Simulation summary

ZnNiF₄ [#65], start: HSE06 by DFT (HSE06) -> Eg (HSE06 starting point for G₀W₀) 5.72 eV
BiCdO2Br [Cmcm] by vdW-DF3-opt2 -> E_form -1.2 eV per atom
MgRuRhH₅ [#99] by r2SCAN -> calculated energy gap 0.0 eV
Sr2TaO3(BO3) [P21] by r2SCAN -> ρ 5.71 g/cc, decomposition energy (negative if stable) 7 meV/atom, cohesive energy Ec 6.67 eV per atom